Computed values

formula & symmetry & theory & net magnetization [μB per atom] \\
\hline
ScPaCl6 & C2/m & r2SCAN+rVV10 & 0.00 \\
TiP$_{4}$ & #15 & DFT (r2SCAN) & 0.00 \\
Y2NiIr4Si3 & P-4m2 & DFT (r2SCAN) & 0.00 \\
NaCu$_{3}$MnSe$_{4}$ & #215 & DFT (r2SCAN) & 0.33 \\
V$_{2}$Ru$_{5}$Si & #55 & DFT (r2SCAN) & 0.00 \\
TlCo(SO4)2 & C2/m & r2SCAN+U & 0.00 \\
BaGd2Si3O10 & P21/m & DFT (r2SCAN) & 0.00 \\
PbGaPuO$_{5}$ & #15 & DFT (r2SCAN) & 0.38 \\